Relaxed structures from a DFT study of these cases:
- (cyclopentadienyl)tris(dimethylamido)hafnium adsorbed on a full inhibitor layer of 1-octanethiol (bound by OctSH + OH* → C8H17S* + H2O; 4.2 per nm²) on amorphous HfO2 with 6.7 OH per nm²
- the reaction [C8H17S]* + HfCp(NMe2)3 → NMe2* + [C8H17S]Hf(C5H5)(NMe2)2 (HfCp(NMe2)3 = (cyclopentadienyl)tris(dimethylamido)hafnium) at a full inhibitor layer of 1-octanethiol (bound by OctSH + OH* → C8H17S* + H2O; 4.2 per nm²) on amorphous HfO2 with 6.7 OH per nm²
- the reaction O-H* + HfCp(NMe2)3 → O-Hf(C5H5)(NMe2)2* + HNMe2 (HfCp(NMe2)3 = (cyclopentadienyl)tris(dimethylamido)hafnium) at a full inhibitor layer of 1-octanethiol (bound by OctSH + OH* → C8H17S* + H2O; 4.2 per nm²) on amorphous HfO2 with 6.7 OH per nm²
- (cyclopentadienyl)tris(dimethylamido)hafnium adsorbed on a full inhibitor layer of 1-octanethiol (bound by OctSH + OH* → C8H17S* + H2O; 4.2 per nm²), less one molecule per cell, on amorphous HfO2 with 6.7 OH per nm²
- the reaction [C8H17S]* + HfCp(NMe2)3 → NMe2* + [C8H17S]Hf(C5H5)(NMe2)2 (HfCp(NMe2)3 = (cyclopentadienyl)tris(dimethylamido)hafnium) at a full inhibitor layer of 1-octanethiol (bound by OctSH + OH* → C8H17S* + H2O; 4.2 per nm²), less one molecule per cell, on amorphous HfO2 with 6.7 OH per nm²
- the reaction O-H* + HfCp(NMe2)3 → O-Hf(C5H5)(NMe2)2* + HNMe2 (HfCp(NMe2)3 = (cyclopentadienyl)tris(dimethylamido)hafnium) at a full inhibitor layer of 1-octanethiol (bound by OctSH + OH* → C8H17S* + H2O; 4.2 per nm²), less one molecule per cell, on amorphous HfO2 with 6.7 OH per nm²

They can include metastable forms and reference structures, such as a clean host or a free molecule. Learned potentials proposed many of the starting structures, and made any amorphous part.

A slab (C40H94Hf28O58S5), relaxed in r2SCAN+rVV10 with the first 49 atoms held:
225
Lattice="11.0452 0 0 -0.3012 10.8186 0 0 0 35" pbc="T T F"
H 3.936 6.808 6
O 4.147 7.473 6.655
H 0.503 1.544 7.021
H 2.618 3.776 7.005
O 1.034 0.885 7.479
O 1.971 3.436 7.627
H 6.892 8.544 7.691
O 1.544 9.102 7.87
O 9.528 8.735 8.066
Hf 3.057 7.979 8.209
H 4.377 10.627 8.22
O 2.018 6.307 8.3
O 4.565 9.685 8.311
O 6.901 8.257 8.61
Hf -0.088 9.996 8.559
O 10.165 4.413 8.75
Hf 2.333 1.742 8.914
O 4.261 1.958 8.916
Hf 1.026 4.792 8.981
H 6.879 6.044 8.958
O 9.872 0.572 9.287
O 6.962 5.309 9.578
O 7.571 2.533 9.751
Hf 8.725 8.243 9.782
O 1.72 0.124 9.932
Hf 5.617 9.168 10.042
O 1.548 3.061 10.13
Hf 8.717 4.309 10.109
O 3.958 7.954 10.117
Hf 5.618 2.347 10.356
O 9.403 6.454 10.389
O 10.53 9.066 10.431
O 5.564 0.263 10.567
Hf 8.797 1.012 10.78
O 7.66 9.826 10.836
O 0.983 5.385 10.872
O 5.046 4.194 10.951
O 6.887 7.56 10.973
O 9.74 2.813 11.216
Hf 6.206 5.764 11.69
O 1.466 8.172 11.661
Hf 0.733 10.249 11.7
Hf -0.152 6.857 11.828
Hf 0.517 3.438 11.92
O 7.726 4.499 11.956
O 4.279 2.079 12.061
O 6.846 1.814 12.203
Hf 3.387 7.977 12.179
O 5.192 9.052 12.168
O 9.956 0.169 12.265
O 0.984 1.476 12.331
O 4.175 6.111 12.332
O 10.29 5.018 12.584
O 2.815 10.178 12.555
Hf 5.136 0.295 12.661
Hf 4.022 4.014 12.727
Hf 7.375 8.695 12.743
O 9.394 8.084 12.761
O 2.108 3.854 13.185
O 6.735 6.871 13.469
O 6.669 10.452 13.499
Hf 7.451 3.122 13.619
O 5.717 4.219 13.673
O 0.443 9.892 13.707
O 0.373 6.843 13.888
Hf 10.807 1.068 13.991
O -0.047 3.146 14.244
O 2.989 8.082 14.219
O 8.872 1.75 14.25
O 4.405 0.206 14.589
Hf 10.228 5.125 14.569
Hf 10.154 8.592 14.725
Hf 2.234 10.09 14.743
O 8.26 4.71 14.811
O 7.947 8.748 14.818
O 1.614 1.194 15.046
H 5.705 4.96 15.026
Hf 7.944 0.136 15.126
O 6.574 1.879 15.091
O 3.17 5.148 15.134
Hf 1.87 3.356 15.225
Hf 7.471 6.665 15.366
Hf 1.895 6.808 15.371
O 9.643 10.521 15.375
O 9.476 6.815 15.586
O 3.875 2.872 15.666
O 0.735 5.045 15.821
O 0.905 8.58 15.831
O 5.829 5.443 15.917
Hf 5.02 1.339 16.19
O 6.399 10.768 16.74
Hf 4.162 4.82 16.966
O 2.911 6.592 17.147
H 6.319 9.865 17.134
S 3.294 10.147 17.126
H 9.341 8.4 17.486
S 6.967 7.757 17.612
H 7.785 2.35 17.683
S 2.249 3.242 17.804
H 3.158 7.198 17.863
H 1.106 10.145 18.077
S 5.452 2.749 18.285
C 8.596 8.308 18.28
C 2.087 10.413 18.478
C 7.257 2.588 18.611
H 0.158 4.072 18.649
H 2.396 0.662 18.707
H 8.45 9.304 18.711
H 9.069 6.318 18.909
H 7.614 3.56 18.96
C 1.169 4.013 19.06
H 1.532 5.026 19.243
S 4.396 5.894 19.243
H 0.167 7.482 19.176
H 7.108 0.557 19.294
H 9.561 1.092 19.319
H 6.739 5.43 19.342
C 9.066 7.326 19.341
H 2.338 8.513 19.461
H 4.577 9.592 19.478
C 7.466 1.519 19.677
C 2.442 9.579 19.695
C 10.436 7.612 19.941
H 0.9 2.144 20.078
C 5.987 5.692 20.087
H 8.323 7.305 20.145
C 8.91 1.395 20.152
H 3.346 2.828 20.258
C 1.219 3.163 20.326
H 10.497 8.659 20.267
C 3.835 9.829 20.251
H 6.248 6.698 20.43
H 4.259 0.077 20.484
H 6.83 1.759 20.536
H 9.271 2.379 20.48
H 1.694 9.789 20.471
H 10.55 5.649 20.81
H 5.734 3.727 20.921
C 2.59 3.124 20.994
H 0.474 3.552 21.032
H 1.809 6.597 21.007
H 8.46 10.218 20.963
H 0.13 0.105 21.138
H 8.148 4.449 21.097
C 10.702 6.689 21.128
H 3.94 7.924 21.218
H 6.241 8.922 21.18
C 9.048 0.403 21.305
H 2.869 4.137 21.306
C 6.021 4.729 21.254
C 4.117 8.975 21.476
H 2.376 1.163 21.849
C 1.036 6.833 21.75
C 10.442 0.359 21.915
C 7.414 4.715 21.87
H 9.938 6.873 21.896
H 5.281 5.026 22.006
H 1.201 7.881 22.03
C 5.535 9.128 21.998
H 8.325 0.666 22.088
H 4.768 1.814 22.125
C 2.647 2.174 22.181
H 7.679 5.732 22.186
H 10.714 1.363 22.263
H 3.406 9.219 22.276
H 5.713 10.171 22.291
H 7.284 2.754 22.746
H 1.079 4.901 22.713
H 10.052 9.179 22.719
H 9.682 3.48 22.782
H 3.373 5.864 22.829
C 4.013 2.128 22.858
H 1.888 2.46 22.921
H 5.666 7.166 22.87
H 7.956 8.168 22.861
C 7.571 3.768 23.048
C 1.239 5.953 22.978
H 1.362 10 22.98
C 10.271 10.195 23.073
H 4.299 3.141 23.168
C 5.839 8.208 23.172
C 8.992 3.756 23.591
C 2.624 6.11 23.591
H 0.473 6.186 23.73
C 7.26 8.358 23.687
C 0.595 10.214 23.735
H 3.798 0.181 23.754
H 6.871 4.052 23.844
H 2.792 7.164 23.841
H 9.505 10.42 23.826
H 9.277 4.774 23.888
H 6.193 0.88 24.012
H 5.128 8.404 23.984
H 7.424 9.401 23.981
H 1.11 0.405 24.096
C 4.068 1.198 24.064
H 0.25 2.538 24.425
H 8.905 1.793 24.469
H 0.543 8.201 24.537
H 2.649 4.192 24.605
H 7.424 6.391 24.585
C 5.43 1.167 24.745
H 3.305 1.503 24.794
C 9.197 2.81 24.765
C 2.834 5.247 24.826
C 7.585 7.438 24.855
C 0.719 9.222 24.882
H 5.696 2.179 25.071
H 3.854 5.334 25.21
H 8.625 7.545 25.174
C 10.637 2.796 25.262
H 1.712 9.256 25.337
H 8.525 3.09 25.586
H 10.925 3.809 25.565
H 2.151 5.538 25.628
H 4.918 10.016 25.626
H 6.947 7.658 25.715
H -0.013 9.435 25.666
C 5.479 0.215 25.931
H 10.566 0.813 26.126
H 6.472 0.184 26.384
C 10.863 1.825 26.411
H 4.768 0.516 26.705
H 0.867 1.79 26.713
H 10.272 2.107 27.286

A slab (C40H94Hf28O58S5), relaxed in r2SCAN+rVV10 with the first 49 atoms held:
225
Lattice="11.0452 0 0 -0.3012 10.8186 0 0 0 35" pbc="T T F"
H 3.936 6.808 6
O 4.147 7.473 6.655
H 0.503 1.544 7.021
H 2.618 3.776 7.005
O 1.034 0.885 7.479
O 1.971 3.436 7.627
H 6.892 8.544 7.691
O 1.544 9.102 7.87
O 9.528 8.735 8.066
Hf 3.057 7.979 8.209
H 4.377 10.627 8.22
O 2.018 6.307 8.3
O 4.565 9.685 8.311
O 6.901 8.257 8.61
Hf -0.088 9.996 8.559
O 10.165 4.413 8.75
Hf 2.333 1.742 8.914
O 4.261 1.958 8.916
Hf 1.026 4.792 8.981
H 6.879 6.044 8.958
O 9.872 0.572 9.287
O 6.962 5.309 9.578
O 7.571 2.533 9.751
Hf 8.725 8.243 9.782
O 1.72 0.124 9.932
Hf 5.617 9.168 10.042
O 1.548 3.061 10.13
Hf 8.717 4.309 10.109
O 3.958 7.954 10.117
Hf 5.618 2.347 10.356
O 9.403 6.454 10.389
O 10.53 9.066 10.431
O 5.564 0.263 10.567
Hf 8.797 1.012 10.78
O 7.66 9.826 10.836
O 0.983 5.385 10.872
O 5.046 4.194 10.951
O 6.887 7.56 10.973
O 9.74 2.813 11.216
Hf 6.206 5.764 11.69
O 1.466 8.172 11.661
Hf 0.733 10.249 11.7
Hf -0.152 6.857 11.828
Hf 0.517 3.438 11.92
O 7.726 4.499 11.956
O 4.279 2.079 12.061
O 6.846 1.814 12.203
Hf 3.387 7.977 12.179
O 5.192 9.052 12.168
O 9.954 0.169 12.267
O 0.982 1.475 12.33
O 4.174 6.11 12.33
O 10.289 5.017 12.584
O 2.814 10.178 12.555
Hf 5.136 0.297 12.661
Hf 4.021 4.016 12.727
Hf 7.374 8.696 12.742
O 9.394 8.085 12.76
O 2.107 3.853 13.186
O 6.734 6.871 13.469
O 6.669 10.453 13.499
Hf 7.45 3.123 13.619
O 5.717 4.22 13.673
O 0.443 9.891 13.707
O 0.375 6.842 13.887
Hf 10.807 1.068 13.991
O -0.047 3.146 14.243
O 2.99 8.081 14.219
O 8.871 1.75 14.251
O 4.405 0.207 14.59
Hf 10.227 5.124 14.568
Hf 10.154 8.594 14.723
Hf 2.234 10.092 14.742
O 8.259 4.711 14.81
O 7.947 8.748 14.817
O 1.614 1.192 15.045
H 5.704 4.963 15.029
Hf 7.945 0.137 15.126
O 6.572 1.879 15.091
O 3.17 5.147 15.134
Hf 1.87 3.359 15.224
Hf 7.471 6.667 15.366
Hf 1.893 6.809 15.369
O 9.643 10.521 15.374
O 9.475 6.815 15.582
O 3.874 2.872 15.669
O 0.734 5.045 15.82
O 0.905 8.58 15.829
O 5.828 5.447 15.919
Hf 5.019 1.338 16.191
O 6.4 10.772 16.742
Hf 4.161 4.822 16.968
O 2.905 6.589 17.149
H 6.324 9.871 17.14
S 3.296 10.143 17.127
H 9.376 8.347 17.479
S 6.989 7.763 17.617
H 7.778 2.353 17.697
S 2.244 3.247 17.805
H 3.154 7.204 17.856
H 1.11 10.139 18.081
S 5.443 2.747 18.291
C 8.627 8.302 18.274
C 2.091 10.411 18.48
C 7.247 2.587 18.623
H 0.152 4.081 18.645
H 2.397 0.66 18.706
H 8.504 9.313 18.673
H 7.601 3.559 18.976
H 9.056 6.321 18.959
C 1.162 4.023 19.057
H 1.526 5.036 19.237
S 4.405 5.906 19.238
H 0.176 7.471 19.188
H 7.102 0.554 19.302
H 9.553 1.102 19.331
H 6.747 5.433 19.331
C 9.074 7.341 19.364
H 2.346 8.512 19.468
H 4.584 9.588 19.483
C 7.455 1.517 19.687
C 2.449 9.579 19.699
C 10.45 7.615 19.956
H 0.886 2.158 20.083
C 5.999 5.704 20.077
C 8.899 1.397 20.164
H 3.336 2.831 20.247
H 8.33 7.357 20.168
C 1.212 3.176 20.325
H 10.524 8.663 20.276
C 3.842 9.832 20.253
H 6.264 6.711 20.41
H 4.267 0.081 20.48
H 6.817 1.753 20.546
H 9.255 2.381 20.497
H 1.702 9.791 20.475
H 10.549 5.655 20.832
H 5.749 3.745 20.927
C 2.586 3.134 20.986
H 0.471 3.572 21.032
H 1.817 6.587 21.017
H 8.464 10.215 20.967
H 0.127 0.12 21.143
H 8.163 4.485 21.093
C 10.711 6.695 21.146
H 3.942 7.933 21.233
H 6.246 8.918 21.195
C 9.044 0.401 21.313
H 2.871 4.146 21.293
C 6.034 4.75 21.251
C 4.122 8.985 21.484
H 2.372 1.176 21.85
C 1.049 6.828 21.763
C 10.439 0.367 21.922
C 7.427 4.744 21.867
H 9.951 6.889 21.916
H 5.294 5.052 22.001
H 1.223 7.874 22.043
C 5.539 9.137 22.008
H 8.318 0.655 22.097
H 4.768 1.828 22.096
C 2.649 2.186 22.176
H 7.686 5.763 22.185
H 10.703 1.373 22.271
H 3.41 9.236 22.282
H 5.721 10.183 22.29
H 7.31 2.781 22.738
H 1.08 4.895 22.724
H 10.059 9.187 22.726
C 4.022 2.143 22.838
H 9.704 3.523 22.778
H 3.382 5.837 22.838
H 1.898 2.477 22.922
H 5.657 7.185 22.902
H 7.954 8.182 22.892
C 7.591 3.797 23.042
C 1.249 5.946 22.99
H 1.368 10.01 22.969
H 4.31 3.156 23.141
C 10.278 10.203 23.078
C 5.834 8.228 23.193
C 9.011 3.792 23.587
C 2.636 6.093 23.599
H 3.842 0.195 23.746
H 0.486 6.184 23.743
C 7.254 8.377 23.715
C 0.608 10.226 23.729
H 6.889 4.075 23.839
H 2.812 7.147 23.844
H 9.518 10.426 23.838
H 9.289 4.81 23.889
H 6.226 0.938 23.991
C 4.095 1.219 24.048
H 5.12 8.437 24
H 7.42 9.42 24.006
H 1.125 0.419 24.084
H 0.275 2.574 24.428
H 8.935 1.825 24.457
H 0.56 8.217 24.542
H 2.653 4.179 24.623
H 7.412 6.411 24.615
C 5.461 1.222 24.724
H 3.33 1.515 24.78
C 9.22 2.842 24.757
C 2.841 5.235 24.839
C 7.569 7.459 24.886
C 0.743 9.24 24.879
H 5.707 2.244 25.032
H 3.86 5.321 25.224
H 8.605 7.567 25.216
C 10.657 2.836 25.261
H 1.741 9.273 25.322
H 8.544 3.116 25.577
H -0.105 3.852 25.558
H 2.156 5.532 25.638
H 5.021 10.077 25.635
H 6.922 7.678 25.74
H 0.021 9.458 25.671
C 5.536 0.29 25.925
H 10.595 0.857 26.137
H 6.526 0.308 26.386
C 10.881 1.874 26.418
H 4.807 0.575 26.688
H 0.883 1.851 26.728
H 10.281 2.157 27.285

A slab (C43H101Hf29N3O59S4), relaxed in r2SCAN+rVV10 with the first 49 atoms held:
239
Lattice="11.0452 0 0 -0.3012 10.8186 0 0 0 37.5" pbc="T T F"
H 3.936 6.808 6
O 4.147 7.473 6.655
H 0.503 1.544 7.021
H 2.618 3.776 7.005
O 1.034 0.885 7.479
O 1.971 3.436 7.627
H 6.892 8.544 7.691
O 1.544 9.102 7.87
O 9.528 8.735 8.066
Hf 3.057 7.979 8.209
H 4.377 10.627 8.22
O 2.018 6.307 8.3
O 4.565 9.685 8.312
O 6.901 8.257 8.61
Hf -0.088 9.996 8.559
O 10.165 4.413 8.75
Hf 2.333 1.742 8.914
O 4.261 1.958 8.916
Hf 1.026 4.792 8.981
H 6.879 6.044 8.958
O 9.872 0.572 9.287
O 6.962 5.309 9.578
O 7.571 2.533 9.751
Hf 8.725 8.243 9.782
O 1.72 0.124 9.932
Hf 5.617 9.168 10.042
O 1.548 3.061 10.13
Hf 8.717 4.309 10.109
O 3.958 7.954 10.117
Hf 5.618 2.347 10.356
O 9.403 6.454 10.39
O 10.53 9.066 10.431
O 5.564 0.263 10.567
Hf 8.797 1.012 10.78
O 7.66 9.826 10.836
O 0.983 5.385 10.872
O 5.046 4.194 10.951
O 6.887 7.56 10.973
O 9.74 2.813 11.216
Hf 6.206 5.764 11.69
O 1.466 8.172 11.661
Hf 0.733 10.249 11.7
Hf -0.152 6.857 11.828
Hf 0.517 3.438 11.92
O 7.726 4.499 11.956
O 4.279 2.079 12.061
O 6.846 1.814 12.203
Hf 3.387 7.977 12.179
O 5.192 9.052 12.168
O 9.976 0.19 12.265
O 1.011 1.5 12.362
O 4.183 6.132 12.36
O 10.29 5.032 12.609
O 2.798 10.192 12.557
Hf 5.129 0.293 12.651
Hf 7.381 8.71 12.736
Hf 4.048 3.941 12.824
O 9.403 8.105 12.778
O 2.076 4.046 13.177
O 6.762 6.898 13.461
O 6.681 10.468 13.48
Hf 7.487 3.17 13.563
O 5.812 4.354 13.609
O 0.44 9.916 13.723
O 0.367 6.866 13.918
Hf 10.81 1.086 14.01
O -0.019 3.165 14.243
O 2.964 8.102 14.226
O 8.882 1.784 14.265
O 4.432 0.09 14.597
Hf 10.255 5.147 14.601
Hf 10.138 8.614 14.74
O 3.891 2.804 14.755
O 8.289 4.736 14.816
O 7.941 8.768 14.838
Hf 2.218 10.069 14.765
O 6.544 1.936 14.979
H 5.682 4.999 14.991
Hf 7.917 0.178 15.112
O 1.59 1.228 15.114
Hf 1.923 3.361 15.139
O 3.213 5.234 15.266
Hf 7.467 6.688 15.336
Hf 1.885 6.837 15.382
O 9.622 10.543 15.381
O 9.478 6.848 15.632
Hf 4.898 1.538 15.944
O 0.773 5.035 15.859
O 5.815 5.49 15.88
O 0.915 8.62 15.853
O 6.604 0.093 16.662
H 7.703 3.259 16.724
H 6.062 10.029 17.012
O 2.842 3.408 17.126
Hf 4.179 5.099 17.054
O 2.978 6.859 17.149
S 3.335 10.37 17.124
S 6.576 7.724 17.49
H 8.712 8.882 17.49
H 10.16 2.709 17.744
C 7.417 3.371 17.769
S 5.619 3.056 17.934
H 3.031 7.402 17.943
H 2.451 3.243 17.993
H 7.574 4.42 18.042
C 8.084 8.424 18.263
H 8.102 1.424 18.369
H 9.095 6.536 18.382
C 8.219 2.467 18.684
C 9.696 2.852 18.731
H 1.573 9.891 18.667
H -0.151 8.064 18.828
C 2.53 10.409 18.76
H 7.762 9.228 18.93
H 2.633 0.632 19.02
H 9.782 3.923 18.958
C 8.864 7.382 19.04
H 5.268 10.616 19.085
H 1.425 2.365 19.198
H 6.304 5.46 19.383
H 10.462 0.993 19.502
S 3.9 5.56 19.547
H 3.629 8.711 19.523
C 10.156 7.932 19.63
H 7.808 2.525 19.698
C 10.436 2.051 19.792
H 8.226 6.993 19.842
C 3.428 9.753 19.805
C 4.753 10.464 20.04
C 0.801 2.535 20.087
H 9.976 8.929 20.051
C 5.605 5.563 20.215
H 0.799 3.618 20.262
H 10.819 6.006 20.335
H 4.869 0.647 20.443
H 7.426 10.803 20.415
H 1.759 7.451 20.452
H 5.953 8.746 20.504
H 5.762 6.574 20.603
H 9.853 2.094 20.72
H 3.466 2.312 20.722
C 10.718 7.03 20.719
H 2.87 9.706 20.748
H 8.034 4.572 20.81
H 5.756 3.531 20.922
C 5.673 9.695 20.98
H 1.498 0.753 21.084
C 1.443 1.833 21.279
C 5.937 4.546 21.294
C 1.014 7.501 21.253
C 6.926 10.482 21.339
H 9.731 10.607 21.443
H 9.989 6.97 21.539
H 0.938 8.557 21.546
C 2.828 2.371 21.613
C 7.401 4.716 21.698
H 6.93 0.591 21.847
H 2.755 3.442 21.833
H 8.16 8.761 21.765
H 5.131 9.427 21.897
H 7.565 5.757 22.007
H 1.532 5.619 22.14
H 3.587 7.02 22.053
H 0.784 1.943 22.15
H 9.968 3.761 22.212
H 5.284 4.69 22.163
C 7.926 9.736 22.215
C 1.511 6.678 22.43
C 9.213 10.531 22.404
H 7.719 2.755 22.548
H 3.602 0.576 22.565
H 9.253 0.742 22.678
C 3.488 1.644 22.777
C 7.896 3.806 22.813
C 2.899 7.084 22.904
H 4.481 2.047 22.991
C 9.378 4.03 23.099
H 9.543 5.103 23.248
H 2.887 8.136 23.217
H 10.436 8.93 23.205
H 7.48 9.525 23.195
H 0.798 6.751 23.264
C 10.151 9.957 23.452
H 0.027 10.541 23.529
H 2.888 1.735 23.688
H 7.318 3.998 23.726
H 0.932 3.546 23.757
H 3.378 5.152 23.764
C 3.402 6.21 24.044
H 6.703 7.318 23.987
H 9.855 2.201 24.144
H 5.314 9.951 24.127
C 9.913 3.284 24.312
H 4.431 6.453 24.31
H 9.359 7.216 24.307
H 7.439 0.739 24.368
H 9.677 9.942 24.437
C 0.305 3.665 24.648
C 7.221 6.923 24.85
H 0.341 4.733 24.893
H 2.783 6.326 24.939
C 8.624 6.867 25.018
H 9.272 3.494 25.178
C 5.358 9.801 25.219
C 7.457 0.527 25.449
H 4.994 8.791 25.432
H 0.885 1.782 25.55
N 6.696 10.001 25.736
H 4.643 10.509 25.666
H 8.48 0.676 25.798
C 0.883 2.849 25.795
H 6.818 1.283 25.932
H -0.111 8.081 25.89
H 1.909 3.141 26.024
C 6.623 6.403 26.022
H 0.446 9.736 26.136
H 5.565 6.32 26.22
C 8.891 6.292 26.286
C -0.091 8.9 26.608
H 0.287 2.974 26.704
H 9.869 6.124 26.715
Hf 7.738 8.547 26.721
C 7.657 6.008 26.906
N 9.62 9.293 27.004
H 10.451 0.49 27.382
H 0.509 8.584 27.476
H 7.518 5.588 27.889
C 9.689 10.449 27.889
H 5.242 9.859 28.123
H 8.692 10.749 28.223
N 6.925 8.703 28.588
H 10.291 10.235 28.786
C 5.682 9.332 28.971
H 4.947 8.6 29.339
H 8.501 7.589 29.421
C 7.547 8.04 29.713
H 5.835 10.063 29.78
H 6.914 7.242 30.133
H 7.759 8.747 30.529

A slab (C43H101Hf29N3O59S4), relaxed in r2SCAN+rVV10 with the first 49 atoms held:
239
Lattice="11.0452 0 0 -0.3012 10.8186 0 0 0 37.5" pbc="T T F"
H 3.936 6.808 6
O 4.147 7.473 6.655
H 0.503 1.544 7.021
H 2.618 3.776 7.005
O 1.034 0.885 7.479
O 1.971 3.436 7.627
H 6.892 8.544 7.691
O 1.544 9.102 7.87
O 9.528 8.735 8.066
Hf 3.057 7.979 8.209
H 4.377 10.627 8.22
O 2.018 6.307 8.3
O 4.565 9.685 8.312
O 6.901 8.257 8.61
Hf -0.088 9.996 8.559
O 10.165 4.413 8.75
Hf 2.333 1.742 8.914
O 4.261 1.958 8.916
Hf 1.026 4.792 8.981
H 6.879 6.044 8.958
O 9.872 0.572 9.287
O 6.962 5.309 9.578
O 7.571 2.533 9.751
Hf 8.725 8.243 9.782
O 1.72 0.124 9.932
Hf 5.617 9.168 10.042
O 1.548 3.061 10.13
Hf 8.717 4.309 10.109
O 3.958 7.954 10.117
Hf 5.618 2.347 10.356
O 9.403 6.454 10.39
O 10.53 9.066 10.431
O 5.564 0.263 10.567
Hf 8.797 1.012 10.78
O 7.66 9.826 10.836
O 0.983 5.385 10.872
O 5.046 4.194 10.951
O 6.887 7.56 10.973
O 9.74 2.813 11.216
Hf 6.206 5.764 11.69
O 1.466 8.172 11.661
Hf 0.733 10.249 11.7
Hf -0.152 6.857 11.828
Hf 0.517 3.438 11.92
O 7.726 4.499 11.956
O 4.279 2.079 12.061
O 6.846 1.814 12.203
Hf 3.387 7.977 12.179
O 5.192 9.052 12.168
O 9.975 0.19 12.264
O 1.011 1.5 12.362
O 4.183 6.131 12.358
O 10.29 5.031 12.608
O 2.798 10.192 12.558
Hf 5.129 0.293 12.651
Hf 7.381 8.709 12.736
Hf 4.048 3.941 12.824
O 9.403 8.105 12.778
O 2.076 4.046 13.176
O 6.762 6.897 13.46
O 6.681 10.467 13.481
Hf 7.487 3.17 13.562
O 5.812 4.353 13.609
O 0.44 9.916 13.723
O 0.368 6.866 13.917
Hf 10.809 1.086 14.009
O -0.019 3.165 14.242
O 2.963 8.103 14.226
O 8.883 1.784 14.265
O 4.433 0.091 14.597
Hf 10.256 5.147 14.6
Hf 10.138 8.614 14.739
O 3.892 2.805 14.756
O 8.29 4.736 14.816
O 7.941 8.767 14.838
Hf 2.219 10.071 14.766
O 6.546 1.937 14.981
H 5.681 5 14.991
Hf 7.917 0.178 15.113
O 1.59 1.228 15.113
Hf 1.923 3.36 15.138
O 3.212 5.234 15.266
Hf 7.467 6.688 15.336
Hf 1.885 6.839 15.383
O 9.622 10.543 15.381
O 9.479 6.847 15.632
Hf 4.899 1.54 15.945
O 0.773 5.035 15.859
O 5.814 5.491 15.879
O 0.915 8.62 15.853
O 6.605 0.094 16.664
H 7.705 3.276 16.723
H 6.059 10.032 17.013
O 2.843 3.405 17.124
Hf 4.177 5.1 17.053
O 2.991 6.869 17.142
S 3.335 10.371 17.125
S 6.573 7.723 17.485
H 8.717 8.864 17.476
H 10.162 2.749 17.744
C 7.416 3.388 17.767
S 5.62 3.063 17.931
H 3.034 7.401 17.944
H 2.452 3.248 17.992
H 7.566 4.438 18.039
C 8.075 8.438 18.256
H 8.111 1.446 18.369
H 9.037 6.531 18.46
C 8.223 2.489 18.683
C 9.697 2.88 18.732
H 1.574 9.893 18.668
H -0.178 8.068 18.816
C 2.53 10.415 18.76
H 7.752 9.268 18.89
H 2.629 0.638 19.014
H 9.78 3.949 18.971
C 8.833 7.414 19.077
H 5.269 10.619 19.088
H 1.431 2.394 19.207
H 6.284 5.482 19.392
H 10.467 1.015 19.484
S 3.876 5.548 19.549
H 3.626 8.721 19.536
C 10.143 7.953 19.634
H 7.809 2.545 19.697
C 10.438 2.07 19.787
C 3.426 9.765 19.811
H 8.19 7.077 19.898
H 9.984 8.957 20.049
C 4.751 10.478 20.043
C 0.801 2.553 20.094
C 5.58 5.57 20.222
H 0.796 3.635 20.279
H 10.806 6.028 20.336
H 4.866 0.666 20.433
H 1.756 7.462 20.442
H 7.43 10.801 20.398
H 5.944 8.762 20.533
H 5.723 6.58 20.617
H 9.852 2.101 20.712
H 3.462 2.314 20.737
C 10.712 7.052 20.72
H 8.018 4.583 20.804
H 2.866 9.725 20.753
H 5.748 3.537 20.921
C 5.67 9.72 20.994
H 1.487 0.761 21.078
C 1.013 7.518 21.245
C 1.435 1.839 21.281
C 5.924 4.551 21.296
C 6.93 10.505 21.331
H 9.722 10.646 21.436
H 9.989 6.996 21.546
H 0.944 8.574 21.537
C 2.822 2.367 21.627
C 7.389 4.73 21.694
H 6.945 0.629 21.819
H 8.158 8.787 21.782
H 2.753 3.437 21.857
H 5.131 9.472 21.918
H 7.55 5.773 21.997
H 1.544 5.637 22.129
H 3.589 7.046 22.093
H 0.773 1.945 22.151
H 9.957 3.772 22.192
H 5.272 4.688 22.168
C 7.925 9.769 22.219
C 1.506 6.694 22.424
C 9.213 10.563 22.401
H 3.568 0.556 22.567
H 7.707 2.774 22.556
H 9.254 0.772 22.685
C 3.472 1.624 22.786
C 7.891 3.826 22.812
C 2.879 7.115 22.925
H 4.472 2.01 23.001
C 9.376 4.047 23.083
H 9.547 5.119 23.228
H 0.778 6.753 23.247
H 2.851 8.172 23.224
H 10.457 8.963 23.169
H 7.477 9.57 23.2
C 10.162 9.982 23.434
H 0.033 10.574 23.516
H 2.874 1.72 23.697
H 0.937 3.546 23.729
H 7.322 4.028 23.728
H 3.366 5.201 23.817
H 6.68 7.371 24.003
H 9.853 2.218 24.13
C 3.357 6.261 24.09
H 9.345 7.273 24.22
H 5.331 9.959 24.236
C 9.918 3.301 24.294
H 7.496 0.739 24.437
H 4.368 6.53 24.396
H 9.693 9.945 24.421
C 0.313 3.674 24.622
C 7.232 6.951 24.832
H 0.359 4.743 24.862
C 8.64 6.898 24.947
H 2.699 6.37 24.958
H 9.283 3.516 25.163
C 5.407 9.821 25.328
C 7.541 0.514 25.514
H 0.875 1.79 25.533
H 5.025 8.823 25.566
H 8.576 0.64 25.836
C 0.887 2.858 25.771
H -0.06 8.079 25.761
N 6.765 9.993 25.801
H 4.724 10.551 25.79
H 6.93 1.275 26.024
H 1.919 3.138 25.994
C 6.68 6.396 26.011
H 0.521 9.716 26.073
H 5.629 6.301 26.245
C 8.957 6.288 26.186
C -0.01 8.861 26.518
H 9.95 6.111 26.574
H 0.297 2.995 26.681
Hf 7.821 8.515 26.736
C 7.748 5.979 26.843
N 9.718 9.243 26.977
H 0.614 8.496 27.349
H 10.577 0.419 27.422
H 7.648 5.525 27.817
C 9.827 10.359 27.908
H 5.396 9.847 28.238
H 8.845 10.65 28.289
N 7.059 8.636 28.628
H 10.457 10.103 28.772
C 5.849 9.296 29.063
H 8.63 7.465 29.391
H 5.105 8.58 29.446
C 7.688 7.917 29.715
H 6.05 10.011 29.876
H 7.047 7.113 30.112
H 7.923 8.588 30.556
